Computed values

r2SCAN+rVV10 gives the 180° DW on (110) in o-HfO<sub>2</sub> (Pca21) (with the tetragonal pattern kept and the polar layers shifted by half a cell) (remark: not checked against measurements) a wall energy of 454.2 mJ/m², a barrier for the whole wall to move one step (with oxygen staying in its cation tetrahedron) of 37.5 mJ/m², a field that removes the barrier for the whole wall to move at 0 K (with oxygen staying in its cation tetrahedron) of 2.4 MV/cm, a change in polarization across the wall (with oxygen staying in its cation tetrahedron) of 108.0 μC/cm² and an expansion across the wall of 10 pm. ωB97M-V//ωB97X-D3(BJ) predicts that the dissociative attachment process e + PdOCl → Cl⁻ + PdO in the gas phase (remark: not checked against measurements) has a thermochemical threshold energy at 0 K of -0.73 eV.